Simulation summary

Q: What does HSE06 on r²SCAN geometries give for an In atom (bonded to 5 O and 1 H; to 6 O without the defect; 2.20 Å from the defect) at an O vacancy holding one H (charge +1; as H on metal; the missing O was bonded to 2 In, 1 Ga and 1 Zn; nearest metals In at 2.1 Å, Ga at 2.1 Å, In at 2.2 Å, Zn at 2.4 Å and Zn at 3.4 Å) in amorphous In-Ga-Zn-O (In:Ga:Zn = 4:1:1) (remark: such values missed their lab check, which had only other elements; a learned potential made the glass)?
A: The quadrupole coupling C_Q of ¹¹⁵In is -274 MHz.

Task: estimate the r2SCAN result for an In atom (bonded to 4 O and 1 H; to 5 O without the defect; 2.32 Å from the defect) at an O vacancy holding two H (charge +2; as one H on metal and a hydroxyl; the missing O was bonded to 4 In; nearest metals In at 2.3 Å, In at 2.3 Å, In at 2.3 Å, In at 2.6 Å and Ga at 3.6 Å) in underdense amorphous InGaZnO4 of density 5.53 g/cm³ (remark: such values missed their lab check, which had only other elements; a learned potential made the glass).
Answer: quadrupole coupling C_Q of ¹¹⁵In 267 MHz and field-gradient asymmetry η 0.69

Task: estimate the HSE06 on r²SCAN geometries result for an In atom (neighbours O at 2.07, 2.17, 2.18, 2.23, 2.26 and 2.35 Å; nearest metal Zn at 3.17 Å; 2.71 Å from the defect) at interstitial H (charge +1; as a hydroxyl; nearest metals In at 2.6 Å, In at 2.6 Å, In at 2.7 Å, Ga at 2.8 Å and In at 3.0 Å) in amorphous In-Ga-Zn-O (In:Ga:Zn = 4:2:3) (remark: such values missed their lab check, which had only other elements; a learned potential made the glass; the sign means little, as η is near 1).
Answer: quadrupole coupling C_Q of ¹¹⁵In 204 MHz and field-gradient asymmetry η 0.94

Task: estimate the r2SCAN result for an In atom (bonded to 5 O at 2.07 to 2.33 Å) in non-crystalline In2O3 (quenched sample no. 1, free of defects) (remark: such values missed their lab check, which had only other elements; a learned potential made the glass).
Answer: quadrupole coupling C_Q of ¹¹⁵In -246 MHz and field-gradient asymmetry η 0.88

Q: What does r2SCAN give for an In atom (neighbours O at 2.09, 2.12, 2.15, 2.23 and 2.34 Å; H at 1.86 Å; nearest metal In at 3.19 Å; 1.86 Å from the defect) at interstitial H (charge -1; as H on metal; nearest metals In at 1.9 Å, In at 2.2 Å, In at 2.5 Å, In at 3.4 Å and In at 3.6 Å) in amorphous In-Ga-Zn-O (In:Ga:Zn = 10:1:1) (remark: such values missed their lab check, which had only other elements; a learned potential made the glass; usually not the lowest form at this charge; includes a lasting rearrangement of the glass)?
A: The quadrupole coupling C_Q of ¹¹⁵In is -195 MHz and the field-gradient asymmetry η is 0.75.

Task: estimate the r2SCAN result for an In atom (bonded to 5 O; 2.97 Å from the defect) at an O vacancy holding two H (charge 0; as two H on metals; the missing O was bonded to 4 In and 1 Zn; nearest metals Zn at 1.7 Å, In at 2.4 Å, In at 2.6 Å, In at 2.7 Å and In at 2.7 Å) in non-crystalline In-Zn oxide of metal composition In:Zn = 5:1 (remark: such values missed their lab check, which had only other elements; a learned potential made the glass).
Answer: quadrupole coupling C_Q of ¹¹⁵In -275 MHz and field-gradient asymmetry η 0.59

Task: estimate the LAK on r²SCAN geometries result for an In atom (bonded to 6 O; 3.96 Å from the defect) at interstitial H (charge +1; as a hydroxyl; nearest metals Zn at 2.5 Å, Zn at 2.5 Å, In at 2.7 Å, Zn at 2.7 Å and In at 3.0 Å) in amorphous In-Ga-Zn oxide (In:Ga:Zn = 2:1:3) (remark: such values missed their lab check, which had only other elements; a learned potential made the glass).
Answer: quadrupole coupling C_Q of ¹¹⁵In 237 MHz

Q: What does r2SCAN give for an In atom (bonded to 4 O and 1 H; to 5 O without the defect; 1.88 Å from the defect) at an O vacancy holding two H (charge 0; as two H on metals; the missing O was bonded to 2 In and 2 Zn; nearest metals In at 2.1 Å, Zn at 2.2 Å, Zn at 2.3 Å, In at 2.3 Å and Zn at 3.3 Å) in non-crystalline In-Zn oxide of metal composition In:Zn = 2:1 (remark: such values missed their lab check, which had only other elements; a learned potential made the glass)?
A: The quadrupole coupling C_Q of ¹¹⁵In is 260 MHz and the field-gradient asymmetry η is 0.34.

Q: What does HSE06 on r²SCAN geometries give for an In atom (bonded to 6 O at 2.11 to 2.41 Å) in amorphous In-Ga-Zn-O (In:Ga:Zn = 1:2:1) (quenched sample no. 4, free of defects) (remark: such values missed their lab check, which had only other elements; a learned potential made the glass)?
A: The quadrupole coupling C_Q of ¹¹⁵In is 141 MHz.

Q: What does HSE06 on r²SCAN geometries give for an In atom (bonded to 5 O; 3.13 Å from the defect) at interstitial H (charge -1; as a hydroxyl; nearest metals In at 2.5 Å, In at 2.7 Å, Zn at 2.8 Å, Zn at 2.8 Å and In at 2.9 Å) in amorphous In-Ga-Zn-O (In:Ga:Zn = 2:1:1) (remark: such values missed their lab check, which had only other elements; a learned potential made the glass; the structure isn't a minimum in HSE06; metals trap two of the electrons, and in HSE06 such forms are almost never as stable as charge +1; includes a lasting rearrangement of the glass; the sign means little, as η is near 1)?
A: The quadrupole coupling C_Q of ¹¹⁵In is -229 MHz.

Q: What does HSE06 on r²SCAN geometries give for an In atom (bonded to 5 O at 2.04 to 2.26 Å) in amorphous In-Ga-Zn oxide (In:Ga:Zn = 2:1:2) (defect-free, quenched sample 3) (remark: such values missed their lab check, which had only other elements; a learned potential made the glass)?
A: The quadrupole coupling C_Q of ¹¹⁵In is 320 MHz.

Q: What does HSE06 on r²SCAN geometries give for an In atom (bonded to 5 O; 2.57 Å from the defect) at interstitial H (charge +1; as a hydroxyl; nearest metals Zn at 2.3 Å, In at 2.6 Å, In at 2.7 Å, In at 2.8 Å and In at 2.9 Å) in amorphous In-Ga-Zn-O (In:Ga:Zn = 5:1:3) (remark: such values missed their lab check, which had only other elements; a learned potential made the glass)?
A: The quadrupole coupling C_Q of ¹¹⁵In is -86 MHz.

Q: What does HSE06 on r²SCAN geometries give for an In atom (bonded to 6 O; 3.06 Å from the defect) at interstitial H (charge +1; as a hydroxyl; nearest metals In at 2.6 Å, In at 2.6 Å, In at 2.7 Å, Ga at 2.8 Å and Ga at 2.9 Å) in amorphous In-Ga-Zn-O (In:Ga:Zn = 3:1:2) (remark: such values missed their lab check, which had only other elements; a learned potential made the glass)?
A: The quadrupole coupling C_Q of ¹¹⁵In is -70 MHz.

Task: estimate the r2SCAN result for an In atom (with a share of the trapped electrons; neighbours O at 2.18, 2.19, 2.25, 2.26 and 2.63 Å; nearest metal In at 2.81 Å; 2.8 Å from the defect) at interstitial H (charge -1; as a hydroxyl; nearest metals In at 2.5 Å, Zn at 2.7 Å, In at 2.7 Å, In at 2.8 Å and In at 3.1 Å) in amorphous In-Ga-Zn-O (In:Ga:Zn = 3:1:1) (remark: such values missed their lab check, which had only other elements; a learned potential made the glass; it may ionize in a larger cell; metals trap two of the electrons, and in HSE06 such forms are almost never as stable as charge +1; includes a lasting rearrangement of the glass; the sign means little, as η is near 1).
Answer: quadrupole coupling C_Q of ¹¹⁵In 132 MHz and field-gradient asymmetry η 0.82

Q: What does HSE06 on r²SCAN geometries give for an In atom (with a share of the trapped electrons; neighbours O at 2.14, 2.27, 2.34 and 2.42 Å; nearest metal Zn at 2.84 Å; 1.57 Å from the defect) at an O vacancy holding one H (charge -1; as H on metal; the missing O was bonded to 2 In and 2 Zn; nearest metals In at 1.6 Å, In at 1.9 Å, In at 2.5 Å, Zn at 2.5 Å and Zn at 2.8 Å) in amorphous In-Ga-Zn-O (In:Ga:Zn = 5:1:6) (remark: such values missed their lab check, which had only other elements; a learned potential made the glass; it may ionize in a larger cell; metals trap two of the electrons, and in HSE06 such forms are almost never as stable as charge +1; includes a lasting rearrangement of the glass)?
A: The quadrupole coupling C_Q of ¹¹⁵In is -231 MHz and the field-gradient asymmetry η is 0.72.

Q: What does HSE06 on r²SCAN geometries give for an In atom (bonded to 6 O; 3.70 Å from the defect) at an O vacancy (charge +2; the missing O was bonded to 2 In and 1 Ga; nearest metals In at 2.0 Å, In at 2.4 Å, Ga at 2.6 Å, Ga at 3.0 Å and Ga at 3.4 Å) in amorphous In-Ga-Zn-O (In:Ga:Zn = 3:2:1) (remark: such values missed their lab check, which had only other elements; a learned potential made the glass; the sign means little, as η is near 1)?
A: The quadrupole coupling C_Q of ¹¹⁵In is -176 MHz.

Q: What does r2SCAN give for an In atom (bonded to 5 O at 2.07 to 2.27 Å) in amorphous In-Ga-Zn oxide (In:Ga:Zn = 2:2:1) (defect-free, quenched sample 6) (remark: such values missed their lab check, which had only other elements; a learned potential made the glass)?
A: The quadrupole coupling C_Q of ¹¹⁵In is -165 MHz and the field-gradient asymmetry η is 0.72.

Q: What does HSE06 on r²SCAN geometries give for an In atom (bonded to 6 O; to 5 O without the defect; 2.64 Å from the defect) at interstitial H (charge -1; as a hydroxyl; nearest metals Zn at 2.5 Å, Zn at 2.5 Å, Zn at 2.6 Å, In at 2.6 Å and In at 2.6 Å) in non-crystalline In-Zn oxide of metal composition In:Zn = 1:1 (remark: such values missed their lab check, which had only other elements; a learned potential made the glass; metals trap two of the electrons, and in HSE06 such forms are almost never as stable as charge +1; the sign means little, as η is near 1)?
A: The quadrupole coupling C_Q of ¹¹⁵In is 86 MHz.

Q: What does r2SCAN give for an In atom (with a share of the trapped electrons; neighbours O at 2.09, 2.21, 2.27 and 2.51 Å; nearest metal In at 2.77 Å; 4.6 Å from the defect) at interstitial H (charge -1; as a hydroxyl; nearest metals Ga at 2.4 Å, Ga at 2.7 Å, In at 2.7 Å, Ga at 2.9 Å and Ga at 3.6 Å) in non-crystalline In-Ga oxide of metal composition In:Ga = 1:5 (remark: such values missed their lab check, which had only other elements; a learned potential made the glass; metals trap two of the electrons, and in HSE06 such forms are almost never as stable as charge +1; includes a lasting rearrangement of the glass)?
A: The quadrupole coupling C_Q of ¹¹⁵In is -386 MHz and the field-gradient asymmetry η is 0.29.

Task: estimate the HSE06 on r²SCAN geometries result for an In atom (bonded to 5 O at 2.08 to 2.55 Å) in non-crystalline In-Ga oxide of metal composition In:Ga = 3:1 (quenched sample no. 1, free of defects) (remark: such values missed their lab check, which had only other elements; a learned potential made the glass).
Answer: quadrupole coupling C_Q of ¹¹⁵In -304 MHz